Formula & System & Functional & Remark & Energy of reaction of the pristine film with H₂O, per charge pair formed on its faces (negative if exothermic) [eV] \\
\hline
free-standing slab model of the (011) surface of polar orthorhombic Pmn2_1 HfO₂ containing 5 cation layers & indexed on a 3.4 × 5.1 × 3.8 Å cell, with 1 × (OH⁻ added on the positive face and H⁺ added on the negative face) per 43 Å² cell, faces named by its polarization as cut & PBEsol on r2SCAN+rVV10 geometries & not checked against measurements; the film left that phase as it relaxed, and what it became depends on the search; rough, as the bare film leaves this phase & -0.095 \\